Computed values

LAK predicts that a 2D sheet of NbCoTe2 (niobium cobalt telluride) (space group P3m1, No. 156) (1 layer) (remark: doubtful) has an electron affinity of 4.37 eV. DFT (LDA) predicts that a 2D sheet of CaMgSbI has an electron affinity of 3.89 eV. HSEsol gives the (10-10) facet of SrSn2Se3 (strontium tin selenide) (space group P-3m1, No. 164) (7.4 Å film) an electron affinity of 4.35 eV. PBEsol+D3(BJ) gives the (010) facet of Be2HgZnSe4 (beryllium mercury zinc selenide) (space group Cm, No. 8) (5.8 Å film) an electron affinity of 3.96 eV. hybrid DFT (HSE06) predicts that the (11-20) surface of HgAsP (space group R3m) (10.2 Å film) has an electron affinity of 4.44 eV. BEEF-vdW predicts that the (110) facet of SrPtO3 (strontium platinum oxide) (space group Cmcm, No. 63) (9.2 Å film) has an electron affinity of 4.58 eV. DFT (LDA) gives the (100) surface of BaBiS2F (space group P4/nmm) (6.3 Å film) an electron affinity of 4.30 eV. r2SCAN+D3(BJ)-ATM predicts that the (11-20) facet of SrMg5P4 (strontium magnesium phosphide) (space group P-3m1, No. 164) (4.2 Å film) has an electron affinity of 2.71 eV.